Calculated properties

Ti2CdN (P63/mmc) by r²SCAN → calculated band gap Eg 0.00 eV
BaMo2As2 (No. 164) by r²SCAN → calculated band gap Eg 0.00 eV
NiInAsO6 (No. 102) by HSE06 → calculated band gap Eg 1.12 eV
TlPbPO4 (No. 62) by HSE06 → calculated band gap Eg 4.62 eV